r2SCAN+rVV10 predicts that HfTiCu in I4mm has a density of 9.63 g/cm³, an energy above competing phases of 17 meV/atom, a cohesive energy of 5.36 eV/atom and a states at Fermi level of 0.49 per eV per atom.

DFT-r2SCAN gives Li2MoZn7 in Cmmm a density of 6.76 g/cm³, a cohesive energy of 2.01 eV/atom and a states at Fermi level of 0.245 per eV per atom.

r2SCAN+rVV10 gives P4O7S in Cm a density of 2.11 g/cm³, an energy above competing phases of 116 meV/atom and a cohesive energy of 4.78 eV/atom.

r2SCAN+rVV10 gives KNbS2 in P6_3/mmc a density of 4.09 g/cm³, an energy above competing phases of -20 meV/atom and a cohesive energy of 4.88 eV/atom.

r2SCAN+rVV10 predicts that Cs2ZnGeCl6 in R3m has a density of 3.08 g/cm³, an energy above competing phases of 85 meV/atom and a cohesive energy of 3.16 eV/atom.

r2SCAN+rVV10 gives SrZnH in Pnma a density of 4.17 g/cm³, an energy above competing phases of 115 meV/atom, a cohesive energy of 2.34 eV/atom and a states at Fermi level of 0.28 per eV per atom.

r2SCAN+rVV10 predicts that RbAu2NbS4 in I222 has a density of 5.53 g/cm³, an energy above competing phases of 62 meV/atom and a cohesive energy of 4.22 eV/atom.

r2SCAN+rVV10 predicts that BiInTe2 in R-3m has a density of 7.33 g/cm³, an energy above competing phases of 44 meV/atom, a cohesive energy of 2.84 eV/atom and a states at Fermi level of 0.03 per eV per atom.

rev-vdW-DF2 predicts that α-ZnCl2 has a density of 3.07 g/cm³ and an energy above competing phases of -665 meV/atom. Experiment gives it a density of 2.91 g/cm³ (α).

r2SCAN+rVV10 gives beta-BiI in C2/m a density of 6.85 g/cm³, an energy above competing phases of 12 meV/atom and a cohesive energy of 2.30 eV/atom.

DFT-r2SCAN predicts that Ag2BeTe2 in P-4m2 has a density of 6.73 g/cm³, an energy above competing phases of 146 meV/atom and a cohesive energy of 2.91 eV/atom.

DFT-PBEsol gives SrPd2Si2 in I4/mmm a density of 6.55 g/cm³ and a states at Fermi level of 0.57 per eV per atom.

r2SCAN+rVV10 predicts that Li3SbS3 in R3c has a density of 2.90 g/cm³, an energy above competing phases of 17 meV/atom and a cohesive energy of 3.50 eV/atom.

DFT-r2SCAN predicts that AgBa2O3 in Immm has a density of 6.55 g/cm³, an energy above competing phases of -46 meV/atom, a cohesive energy of 4.62 eV/atom and a states at Fermi level of 0.10 per eV per atom.

r2SCAN+rVV10 gives KSe in Immm a density of 2.74 g/cm³, an energy above competing phases of 34 meV/atom and a cohesive energy of 2.89 eV/atom.

DFT-r2SCAN predicts that HfAs in Fm-3m has a density of 10.70 g/cm³, an energy above competing phases of 94 meV/atom, a cohesive energy of 5.67 eV/atom and a states at Fermi level of 0.45 per eV per atom.

r2SCAN+rVV10 gives Ba2Hg in I4/mmm a density of 5.94 g/cm³, an energy above competing phases of -35 meV/atom, a cohesive energy of 2.17 eV/atom and a states at Fermi level of 1.00 per eV per atom.

DFT-r2SCAN predicts that SrZnSi2O6 in C2/c has a density of 4.35 g/cm³, an energy above competing phases of 26 meV/atom and a cohesive energy of 5.83 eV/atom.

DFT-r2SCAN gives Heusler HoPd2Pb a density of 12.27 g/cm³, an energy above competing phases of 18 meV/atom and a states at Fermi level of 0.46 per eV per atom.

r2SCAN+rVV10 gives cristobalite-type BAsO4 in I-4 a density of 3.71 g/cm³, an energy above competing phases of -52 meV/atom and a cohesive energy of 5.32 eV/atom. When BAsO4 (I-4) is measured, the density is 3.64 g/cm³.

r2SCAN+D4 predicts that TiGe2TeF6 in P1 (no spin) has a density of 3.86 g/cm³.

DFT-r2SCAN gives Na3YF6 in Pc a density of 3.27 g/cm³, an energy above competing phases of 54 meV/atom and a cohesive energy of 4.80 eV/atom.

DFT-r2SCAN predicts that kesterite-type Cu2HgGeS4 has a density of 5.50 g/cm³ and a cohesive energy of 3.34 eV/atom. When Cu2HgGeS4 (tetragonal, low-temperature modification, I-42m) is measured, the density is 5.5339 g/cm³ (X-ray density).

DFT-r2SCAN gives NaSr2SbO in Pmma a density of 4.47 g/cm³, an energy above competing phases of 28 meV/atom and a cohesive energy of 3.79 eV/atom.